[r²SCAN+U+rVV10] 2H delafossite AgCoO2: shear modulus of elasticity = 59 GPa, elastic modulus = 160 GPa
[r2SCAN] TiAl3 (space group I4/mmm): rms electron velocity at the Fermi level = 4.74 10⁵ m/s, plasma frequency along the a axis = 3.77 eV, Drude plasma frequency for E ∥ b = 3.77 eV, ωp,c = 2.26 eV
[r2SCAN] orthorhombic ErNiGeSi2 (010) (space group #65), without spin polarization: electron work function = 5.2 eV
[r²SCAN+rVV10] orthorhombic LiSH (space group #54): heat of formation = -0.9 eV/atom; vs experiment: LiSH (phase not stated): formation enthalpy = -254.4 kJ/mol
[r2SCAN] YMoO3 (space group Pnma), neutral O vacancy: change in net spin moment caused by a single vacancy = 0.00 μ_B
[r2SCAN] monoclinic Y4Ge5Si2 (space group #10): B0 = 83 GPa
[HSE06] monoclinic Sn5Se7 (space group #12): computed electronic band gap = 0.0 eV
[r2SCAN] orthorhombic Ag3PS4 (101) (space group #31): surface formation energy = 0.3 J m-2
[r2SCAN] BiGa32Al15O72 (space group P3): density = 5.88 g/cm3, E_hull (compound itself excluded from the hull) = 45 meV per atom, cohesive energy of the solid = 5.34 eV/atom
[r²SCAN+rVV10, against HSE06's band edges] cubic ordered InSb0.25As0.75 (space group #215), N interstitial defect: donor depth below Ec = 0.18 eV, distance of the deepest charge transition level from the closer band edge = 0.02 eV
[r2SCAN] orthorhombic Zr4BN2 (023) (space group #63) (remark: on (023), with the saddle 1.20 eV below the gas): DFT-r2SCAN reaction barrier for H2O dissociation starting from the free molecule and clean surface = 0.00 eV
[r²SCAN+rVV10, against HSE06's band edges] rhombohedral CdAlAsSe (space group #160), Tl atom occupying a Cd lattice site: donor depth below Ec = 0.67 eV, distance of the deepest charge transition level from the closer band edge = 0.67 eV
[r2SCAN] orthorhombic ordered In0.5Ga0.5N (space group #26), C interstitial defect: V(host + one C atom) − V(host) = 14.3 Å^3, net cell magnetic moment change ΔM for one added C atom = 1.93 μ_B
[r2SCAN] orthorhombic LuNiGe2 (105) (space group #71) (remark: on (105), with the saddle 0.52 eV below the gas): DFT-r2SCAN reaction barrier for H2S dissociation starting from the free molecule and clean surface = 0.00 eV
[r2SCAN] W2Al (space group I4/mmm): density = 14.05 g/cm3, E_hull (compound itself excluded from the hull) = 117 meV per atom, cohesive energy of the solid = 6.49 eV/atom, DOS at EF = 0.74 per eV per atom
[r2SCAN] monoclinic Ag2CdSiTe3Se (space group #8): computed smallest direct band-gap energy Eg,dir = 0.64 eV
[HSE06, as a correction to r²SCAN+rVV10] wurtzite CdS (space group P63mc), (10-10) surface: HSE06 ionisation potential (IP) for the lowest-energy facet = 6.71 eV, HSE06 electron affinity = 4.43 eV; vs experiment: CdS (P63mc): ionisation energy = 7.21 eV, electron affinity = 4.5 eV (approximate value)
[GW (G₀W₀@HSE06)] rhombohedral ordered Hg0.5Cd0.5Te0.5Se0.5 (space group #160), start: HSE06: computed electronic band gap = 0.6 eV
[r2SCAN] tetragonal CaZr2Rh3 (space group #123): atomic volume = 19 A^3/atom
[r2SCAN] pyrochlore Ce2Nd2O7 (remark: 4f moments left out): net magnetization = 0.0 μB per atom
[r2SCAN] CaZrNi2Si2 (space group P-3m1): shear modulus of elasticity = 61 GPa, elastic modulus = 150 GPa
[r²SCAN+rVV10] orthorhombic Cu3VTe2Se2 (space group #35): net magnetization = 0.0 μB per atom
[HSE06] triclinic NiSnF4 (space group #2): largest local moment = 1.76 μ_B, magnetic polarization J = 0.00 T, lowest energy among non-FM spin configurations, referenced to FM = -12 meV per magnetic atom
[r2SCAN] NaPt4Ge4 (space group I422): atomic volume = 19 A^3/atom